Simulation summary

Calculations on MgCo₆Ge₆ (No. 191) (uniaxial [112̄0] strain of +3.6%) with PET-OMAD-S (machine-learned potential) yield an energy relative to the unstrained structure of 10.99 meV atom⁻¹ and a longitudinal stress in uniaxial tension (+) or compression (−) of 7.596 GPa. With r2SCAN+D3(BJ), we obtain for nevskite (BiSe) (ε_biax = -1% in the (0001) plane) an energy relative to the unstrained structure of 1.526 meV atom⁻¹ and a mean in-plane normal stress in the tension-positive convention of -0.802 GPa. Calculations on MgVF5 (C2/c) with PBE+U yield a lattice parameter a of 8.632 Å, a cell length b of 6.196 Å, a c of 7.585 Å and a conventional unit cell angle β of 116.7 °. With SCAN, we obtain for CoPt₂NiSi₂ (No. 160) (under 12 GPa) a N(E) within ~0.2 eV of EF of 0.550 states/eV per atom. With rev-vdW-DF2, we obtain for LuZn₃PAs₂ (No. 187) (uniaxial [0001] strain of -1%) a CBM effective mass of 0.08 m₀. With PBEsol, we obtain for ordered Ga₂Sb₀.₅P₁.₅As (No. 8) (ε_biax = -2% in the (001) plane) an energy relative to the unstrained structure of 5.139 meV atom⁻¹ and a mean in-plane normal stress in the tension-positive convention of -1.789 GPa. With GFN1-xTB (tight binding), we obtain for Nb4Se3 (R-3m) an elastic modulus C44 of 19.16 GPa, an isotropic Poisson ratio (VRH) of 0.313, a speed of sound (longitudinal, polycrystalline) of 3.116 km/s, a polycrystalline shear wave velocity of 1.625 km/s and a Debye temperature ΘD from the average sound velocity of 204.1 K. Calculations on Ge₂Si (No. 156) (+4.5% biaxial (0001) strain at constant perpendicular cell length) with LDA yield a calculated band gap of 0.0 eV. Calculations on ordered SrZr₀.₅Ti₀.₅O₃ (No. 99) with rigid-ion Morse (force field) (remark: doubtful) yield a cell volume per atom of 13 Å^3/atom. With HSE03, we obtain for a freestanding sheet of ordered PbS₀.₅Se₀.₅ a calculated lowest direct band-gap energy E_dir of 1.656 eV. With PBE0@PBE, we obtain for SnSi₅C₆ (No. 156) (ε = +2.4% along [0001], all other strain components zero) a calculated band gap of 2.2 eV. Experiment gives MgF2 (sellaite, P42/mnm) a density of 3.148 g/cm³. With PBEsol, we obtain for PdF2-type MgF₂ a lattice parameter a of 4.940 Å, a density of 3.432 g/cc, an average nearest-neighbor distance ⟨dNN⟩ of 2.018 Å and a smallest separation between any magnesium atom and another atom of 2.018 Å. With PBEsol, we obtain for ordered YSc₀.₅In₀.₅N₂ (No. 10) (remark: without LO-TO splitting) a top zone-centre optical mode of 572 cm⁻¹. With PET-OMat-S (machine-learned potential), we obtain for W3Ni (Pm-3m) a speed of sound (longitudinal, polycrystalline) of 4.638 km/s, a polycrystalline shear wave velocity of 1.923 km/s and a Debye temperature ΘD from the average sound velocity of 263.4 K. With r2SCAN, we obtain for Lu2ScTiO6 (I4/m) (remark: doubtful: it includes the strain energy of another functional's geometry) a heat of formation of -3.4 eV atom⁻¹. With vdW-DF-cx, we obtain for L21 AuAgZn₂ a N(E) within ~0.2 eV of EF of 0.237 states/eV per atom, a mean carrier speed at the Fermi energy of 14.27 10⁵ m/s, a GH of 25.99 GPa, an isotropic Young's modulus in the Voigt–Reuss–Hill (VRH) scheme of 72.95 GPa, an elastic modulus C11 of 133.0 GPa and an elastic modulus C12 of 121.9 GPa.